Calculated properties

Cd5S2SeTe2 (space group Cm), neutral Se_S defect (site 1 of 2), 30-atom cell, from the pure elements by MACE-MPA-0+D3(BJ) (machine-learned potential) => energy of formation 0.10 eV
MoRu2Ir2Al4 (space group P3m1), neutral Ru_Ir defect (next to 7 Al and 1 Ru), 36-atom cell, from the pure elements by PET-MAD-S 1.6 (machine-learned potential) => energy of formation 1.27 eV
Sn2GeSe6 (space group P-31m), neutral V_Se defect, 27-atom cell, from the pure elements by DFT (LDA) (remark: doubtful: it relaxed to a cell whose proportions differ from the given one's by over 8%) => energy of formation 0.49 eV
GaAlNP (space group P3m1), neutral V_P defect (next to 1 Al and 3 Ga), under -1% of biaxial strain in the (0001) plane (on the ordered crystal's own axes), 32-atom cell, from the pure elements by RPBE (remark: doubtful: it includes the strain energy of another functional's geometry) => energy of formation -0.13 eV
Sn4Si4C5Ge3 (space group Pm), neutral V_Si defect (site 2 of 4), 32-atom cell, from the pure elements by DFT-PBEsol => energy of formation 0.86 eV
AlIn3P4 (space group P-43m), neutral V_In defect, 32-atom cell, from the pure elements by RPBE (remark: doubtful: it includes the strain energy of another functional's geometry) => energy of formation 3.65 eV
NbS2Cl2 (space group C2/m), neutral Li_i defect, 30-atom cell, from the pure elements by PET-OMat-S+D3(BJ) (machine-learned potential) => energy of formation -1.63 eV
face-centered cubic Au, neutral H_i defect, 27-atom cell, from the pure elements by DFT-PBE (remark: doubtful: it includes the strain energy of another functional's geometry) => energy of formation 0.90 eV
AlB2-type NbB2 (space group P6/mmm), neutral N interstitial, 24-atom cell, Nb-rich by SCAN (remark: doubtful: it includes the strain energy of another functional's geometry) => energy of formation 4.19 eV
Hf5ZrN6 (space group P-3m1), neutral V_Hf defect (site 2 of 3), 36-atom cell, from the pure elements by SevenNet-l3i5 (machine-learned potential) => energy of formation 2.20 eV
SiGe (space group Pm), neutral V_Si defect (site 4 of 4), 32-atom cell, Ge-rich by DFT-PBE => energy of formation 2.81 eV
perovskite KNiF3 (space group Pm-3m), neutral F vacancy, 40-atom cell, from the pure elements by r2SCAN+rVV10 (remark: doubtful) => energy of formation 5.84 eV